We ran N12 on ordered In0.5Al0.5P0.5As0.5 (space group P3m1) (-1.5% uniaxial strain along [1-100]) and found that its E(ε) − E(0) is 1.739 meV per atom and its uniaxial normal stress (compression negative) is -1.540 GPa. When Sr2PtH4 (space group I4/mmm) (-1% biaxial strain in the (001) plane) is calculated with r²SCAN+D3(BJ), the E(ε) − E(0) is 0.924 meV per atom and the average in-plane normal stress (+ tensile, − compressive) is -1.049 GPa. When ordered Ga0.5Al0.5P (space group R-3m) (+3% biaxial strain in the (0001) plane) is calculated with r²SCAN, the E(ε) − E(0) is 20.53 meV per atom and the average in-plane normal stress (+ tensile, − compressive) is 5.077 GPa. When ordered Hf0.75Ti0.25O2 (space group C2/m) (-1.6% biaxial strain in the (001) plane) is calculated with r²SCAN, the E(ε) − E(0) is 6.236 meV per atom and the average in-plane normal stress (+ tensile, − compressive) is -5.197 GPa. We ran PET-MAD-S 1.6+D3(BJ) (machine-learned potential) on Ba2ZnSeO6 (space group Fm-3m) (+1.2% biaxial strain in the (001) plane) and found that its E(ε) − E(0) is 1.406 meV per atom and its average in-plane normal stress (+ tensile, − compressive) is 1.399 GPa. When Al4P3As (space group P-4m2) (-1% biaxial strain in the (001) plane) is calculated with GGA-PBEsol, the E(ε) − E(0) is 1.633 meV per atom and the average in-plane normal stress (+ tensile, − compressive) is -1.254 GPa. We ran GGA-PBEsol on Ta2O5 (space group Pmmn) (-3% biaxial strain in the (001) plane) and found that its E(ε) − E(0) is 37.24 meV per atom and its average in-plane normal stress (+ tensile, − compressive) is -13.97 GPa. We ran GGA-PBEsol on orthorhombic MgSiN2 (space group Pna2_1) (+1.6% biaxial strain in the (001) plane, other dimensions held) and found that its E(ε) − E(0) is 7.424 meV per atom and its average in-plane normal stress (+ tensile, − compressive) is 6.732 GPa.